Calculated properties

Cs2P2SO5 (Imm2) by HISS → calculated E<sub>g</sub> 6.28 eV